With ωB97M-V/SMD//B3LYP-D4, we obtain for the first transition state in the aqueous cleavage of the Ta-N bond of TaO(OH)2-NHTaO(OH)2 (a cluster model of the oxidised surface of a nitride of Ta) by H3PO4 (3 further explicit waters, etchant at 1 mol/L, a path on which the metal first binds the new group; at this point: Ta-O forms) a WBI(Ta–N_leaving) of 0.47, an IAO-derived charge of the tantalum center of 1.95 e, an IAO partial charge of the leaving nitrogen atom of -0.95 e and a bond order (Wiberg) of the nascent Ta–O bond of 0.04.
Calculations on the first transition state in the aqueous cleavage of the Ta-N bond of TaO(OH)2-NHTaO(OH)2 (a cluster model of the oxidised surface of a nitride of Ta) by HF2⁻ (3 further explicit waters, etchant at 1 mol/L, a path on which the metal first binds the new group; at this point: Ta-F forms and H transfer) with ωB97M-V/SMD//B3LYP-D4 yield a WBI(Ta–N_leaving) of 0.53, an IAO-derived charge of the tantalum center of 1.92 e, an IAO partial charge of the leaving nitrogen atom of -0.95 e and a bond order (Wiberg) of the nascent Ta–F bond of 0.04.